Crystal; Symmetry; Theory; Remark; ΔH_mix relative to HgTe (F-43m) and HgSe (F-43m) [meV per atom]
ordered HgTe0.75Se0.25; P-43m; rSCAN; doubtful: it includes the strain energy of another functional's geometry; 8.478